Computed values

r2SCAN+SOC run on PtAg15 (P-6m2), neutral Ag vacancy (site 1 of 5), 32-atom cell, Ag-rich finished: formation energy E_f = 0.7 eV
MS0 run on hexagonal YRu6P4 (P-6m2), neutral point defect v(Ru) (11-fold site), vs. pure elements, 33 atoms/cell (remark: doubtful: it includes the strain energy of another functional's geometry) finished: formation energy E_f = 2.0 eV
rMS-RPBEl run on TiMnO4 (P21/c), neutral Ti vacancy, 36-atom cell, from the pure elements (remark: doubtful: it includes the strain energy of another functional's geometry) finished: formation energy E_f = 13.5 eV
r2SCAN+rVV10 run on HgCd2 (I4/mmm) finished: density of states within about 0.2 eV of the Fermi energy = 0.279 states/eV per atom, Fermi velocity averaged over the Fermi surface = 12.95 10⁵ m/s